Calculated properties

We ran PET-OMat-S (machine-learned potential) on MgZn₂SSe₂ in Cmc2₁ (remark: without LO-TO splitting) and found that its highest zone-center phonon is 326 cm-1.
When CdZn₃S₃Te in R3m is calculated with r²SCAN, the formation energy is -0.80 eV/atom.
When Mg3SnSe2Te2 in R3m (+2.4% biaxial strain in the (11-20) plane) is calculated with HSE, the computed smallest direct gap is 1.756 eV.
When ScCoBC in Pmc2₁ is calculated with BEEF-vdW (remark: doubtful: it includes the strain energy of another functional's geometry), the formation energy is -0.33 eV/atom.